crystal & case & functional & remark & result \\
\hline
bare Mo(110) & intact adsorbed CF2, coverage 0.89 per nm² & r²SCAN on r²SCAN+rVV10 geometries & at best metastable, as a reacted form is lower & work function after adsorption 4.70 eV \\
B4 ZnO & interstitial Zn paired with Ag incorporated on the Zn sublattice (Zn_i–Ag_Zn), minimum-energy configuration at every charge state & HSE06 & not checked against measurements & relaxation volume for q = +1, EF at the VBM 19.1 Å^3; defect relaxation volume in charge state +1 at EF = E_CBM 21.7 Å^3; linear strain dependence of the formation energy under in-plane biaxial tension on (001), defect charge +1, Fermi level pinned at the valence band edge -158 meV/%; rate of change of the formation energy with uniaxial-stress tensile strain along [100], q = +1, Fermi energy at the valence band edge, lowest value over orientations -47 meV/%; upper limit over orientations of the formation energy vs. tensile strain slope, uniaxial stress along [100], charge +1, Fermi energy at the valence band edge -41 meV/% \\